{"formula": "YbIrGe", "sg": "Pnma, no. 62", "xc": "DFT-r2SCAN", "volume-normalized absorption cross section of a small nanosphere in water (400–700 nm) [μm²/μm³]": 16, "volume-normalized absorption cross section of a small nanosphere in water (700–1350 nm) [μm²/μm³]": 6.0}
{"formula": "PdCu2Ga3", "sg": "Pmc21, no. 26", "xc": "DFT-r2SCAN", "volume-normalized absorption cross section of a small nanosphere in water (400–700 nm) [μm²/μm³]": 13, "volume-normalized absorption cross section of a small nanosphere in water (700–1350 nm) [μm²/μm³]": 4.0}
{"formula": "Sr2Pt3AgAs4", "sg": "P-4m2, no. 115", "xc": "DFT-r2SCAN", "volume-normalized absorption cross section of a small nanosphere in water (400–700 nm) [μm²/μm³]": 26, "volume-normalized absorption cross section of a small nanosphere in water (700–1350 nm) [μm²/μm³]": 5.6}
{"formula": "CaTiPt2Zn", "sg": "I-4m2, no. 119", "xc": "DFT-r2SCAN", "volume-normalized absorption cross section of a small nanosphere in water (400–700 nm) [μm²/μm³]": 14, "volume-normalized absorption cross section of a small nanosphere in water (700–1350 nm) [μm²/μm³]": 7.2}
{"formula": "CaIn2Sb", "sg": "P4/mmm, no. 123", "xc": "r2SCAN+rVV10", "volume-normalized absorption cross section of a small nanosphere in water (400–700 nm) [μm²/μm³]": 15, "volume-normalized absorption cross section of a small nanosphere in water (700–1350 nm) [μm²/μm³]": 2.8}
{"formula": "MgNi10P3", "sg": "Fm-3m, no. 225", "xc": "DFT-r2SCAN", "volume-normalized absorption cross section of a small nanosphere in water (400–700 nm) [μm²/μm³]": 18, "volume-normalized absorption cross section of a small nanosphere in water (700–1350 nm) [μm²/μm³]": 4.4}
{"formula": "Zn5Al", "sg": "C2/m, no. 12", "xc": "DFT-r2SCAN", "volume-normalized absorption cross section of a small nanosphere in water (400–700 nm) [μm²/μm³]": 7.0, "volume-normalized absorption cross section of a small nanosphere in water (700–1350 nm) [μm²/μm³]": 0.39}
{"formula": "NbWRh6", "sg": "P-6m2, no. 187", "xc": "DFT-r2SCAN", "volume-normalized absorption cross section of a small nanosphere in water (400–700 nm) [μm²/μm³]": 5.4, "volume-normalized absorption cross section of a small nanosphere in water (700–1350 nm) [μm²/μm³]": 3.0}
{"formula": "LaAgZnAl2", "sg": "I-4m2", "xc": "DFT-r2SCAN", "volume-normalized absorption cross section of a small nanosphere in water (400–700 nm) [μm²/μm³]": 18, "volume-normalized absorption cross section of a small nanosphere in water (700–1350 nm) [μm²/μm³]": 7.3}
{"formula": "Rh5GaSn2", "sg": "Pbam", "xc": "DFT-r2SCAN", "volume-normalized absorption cross section of a small nanosphere in water (400–700 nm) [μm²/μm³]": 16, "volume-normalized absorption cross section of a small nanosphere in water (700–1350 nm) [μm²/μm³]": 3.6}
{"formula": "CaIrPN", "sg": "P4/nmm, no. 129", "xc": "DFT-r2SCAN", "volume-normalized absorption cross section of a small nanosphere in water (400–700 nm) [μm²/μm³]": 8.2, "volume-normalized absorption cross section of a small nanosphere in water (700–1350 nm) [μm²/μm³]": 7.4}
{"formula": "ZnGa4Bi", "sg": "C2/m, no. 12", "xc": "DFT-r2SCAN", "volume-normalized absorption cross section of a small nanosphere in water (400–700 nm) [μm²/μm³]": 7.2, "volume-normalized absorption cross section of a small nanosphere in water (700–1350 nm) [μm²/μm³]": 2.4}
{"formula": "Ni3Si2", "sg": "Pnma, no. 62", "xc": "DFT-r2SCAN", "volume-normalized absorption cross section of a small nanosphere in water (400–700 nm) [μm²/μm³]": 23, "volume-normalized absorption cross section of a small nanosphere in water (700–1350 nm) [μm²/μm³]": 5.0}
{"formula": "Y4AlSn3", "sg": "Pmm2, no. 25", "xc": "DFT-r2SCAN", "volume-normalized absorption cross section of a small nanosphere in water (400–700 nm) [μm²/μm³]": 14, "volume-normalized absorption cross section of a small nanosphere in water (700–1350 nm) [μm²/μm³]": 7.7}
{"formula": "Sc2FeAl3", "sg": "R-3m, no. 166", "xc": "DFT-r2SCAN", "volume-normalized absorption cross section of a small nanosphere in water (400–700 nm) [μm²/μm³]": 17, "volume-normalized absorption cross section of a small nanosphere in water (700–1350 nm) [μm²/μm³]": 6.5}
{"formula": "V5CrFe2", "sg": "I4/mmm, no. 139", "xc": "DFT-r2SCAN", "volume-normalized absorption cross section of a small nanosphere in water (400–700 nm) [μm²/μm³]": 8.9, "volume-normalized absorption cross section of a small nanosphere in water (700–1350 nm) [μm²/μm³]": 4.1}
{"formula": "La6Mg2ON", "sg": "Fm-3m, no. 225", "xc": "r2SCAN+rVV10", "volume-normalized absorption cross section of a small nanosphere in water (400–700 nm) [μm²/μm³]": 28, "volume-normalized absorption cross section of a small nanosphere in water (700–1350 nm) [μm²/μm³]": 6.5}
{"formula": "Ni4ZnSn", "sg": "C2/m, no. 12", "xc": "DFT-r2SCAN", "volume-normalized absorption cross section of a small nanosphere in water (400–700 nm) [μm²/μm³]": 23, "volume-normalized absorption cross section of a small nanosphere in water (700–1350 nm) [μm²/μm³]": 5.8}
{"formula": "Co2Al", "sg": "Cmcm, no. 63", "xc": "DFT-r2SCAN", "volume-normalized absorption cross section of a small nanosphere in water (400–700 nm) [μm²/μm³]": 19, "volume-normalized absorption cross section of a small nanosphere in water (700–1350 nm) [μm²/μm³]": 6.4}
{"formula": "SrRhCu2", "sg": "R3m, no. 160", "xc": "DFT-r2SCAN", "volume-normalized absorption cross section of a small nanosphere in water (400–700 nm) [μm²/μm³]": 17, "volume-normalized absorption cross section of a small nanosphere in water (700–1350 nm) [μm²/μm³]": 6.1}
{"formula": "CaYGa3", "sg": "Cmcm", "xc": "DFT-r2SCAN", "volume-normalized absorption cross section of a small nanosphere in water (400–700 nm) [μm²/μm³]": 17, "volume-normalized absorption cross section of a small nanosphere in water (700–1350 nm) [μm²/μm³]": 7.4}
{"formula": "Y8GaSe4S3", "sg": "R-3m, no. 166", "xc": "DFT-r2SCAN", "volume-normalized absorption cross section of a small nanosphere in water (400–700 nm) [μm²/μm³]": 31, "volume-normalized absorption cross section of a small nanosphere in water (700–1350 nm) [μm²/μm³]": 13}
{"formula": "Y3Cu4Si2", "sg": "P-62m, no. 189", "xc": "DFT-r2SCAN", "volume-normalized absorption cross section of a small nanosphere in water (400–700 nm) [μm²/μm³]": 15, "volume-normalized absorption cross section of a small nanosphere in water (700–1350 nm) [μm²/μm³]": 6.6}
{"formula": "V4C2P", "sg": "Cmcm, no. 63", "xc": "DFT-r2SCAN", "volume-normalized absorption cross section of a small nanosphere in water (400–700 nm) [μm²/μm³]": 15, "volume-normalized absorption cross section of a small nanosphere in water (700–1350 nm) [μm²/μm³]": 3.8}
{"formula": "Pt2NiSn", "sg": "P4/mmm", "xc": "DFT-r2SCAN", "volume-normalized absorption cross section of a small nanosphere in water (400–700 nm) [μm²/μm³]": 13, "volume-normalized absorption cross section of a small nanosphere in water (700–1350 nm) [μm²/μm³]": 2.4}
{"formula": "Zr2ZnGa2", "sg": "C2/m, no. 12", "xc": "DFT-r2SCAN", "volume-normalized absorption cross section of a small nanosphere in water (400–700 nm) [μm²/μm³]": 14, "volume-normalized absorption cross section of a small nanosphere in water (700–1350 nm) [μm²/μm³]": 6.1}
{"formula": "VCuAl2", "sg": "P4/mmm, no. 123", "xc": "DFT-r2SCAN", "volume-normalized absorption cross section of a small nanosphere in water (400–700 nm) [μm²/μm³]": 13, "volume-normalized absorption cross section of a small nanosphere in water (700–1350 nm) [μm²/μm³]": 5.9}
{"formula": "ScPd15Zn4", "sg": "P4/mmm, no. 123", "xc": "DFT-r2SCAN", "volume-normalized absorption cross section of a small nanosphere in water (400–700 nm) [μm²/μm³]": 16, "volume-normalized absorption cross section of a small nanosphere in water (700–1350 nm) [μm²/μm³]": 5.6}
{"formula": "Sc2Rh5GeB2", "sg": "P4/mbm, no. 127", "xc": "DFT-r2SCAN", "volume-normalized absorption cross section of a small nanosphere in water (400–700 nm) [μm²/μm³]": 13, "volume-normalized absorption cross section of a small nanosphere in water (700–1350 nm) [μm²/μm³]": 5.0}
{"formula": "HgPdRh2O6", "sg": "Cmmm, no. 65", "xc": "DFT-r2SCAN", "volume-normalized absorption cross section of a small nanosphere in water (400–700 nm) [μm²/μm³]": 9.6, "volume-normalized absorption cross section of a small nanosphere in water (700–1350 nm) [μm²/μm³]": 8.6}
{"formula": "Ba2PtAuZn", "sg": "P21/m", "xc": "DFT-r2SCAN", "volume-normalized absorption cross section of a small nanosphere in water (400–700 nm) [μm²/μm³]": 24, "volume-normalized absorption cross section of a small nanosphere in water (700–1350 nm) [μm²/μm³]": 7.2}
{"formula": "yttrium palladium bismuthide", "sg": "P63mc, no. 186", "xc": "DFT-r2SCAN", "volume-normalized absorption cross section of a small nanosphere in water (400–700 nm) [μm²/μm³]": 10, "volume-normalized absorption cross section of a small nanosphere in water (700–1350 nm) [μm²/μm³]": 3.5}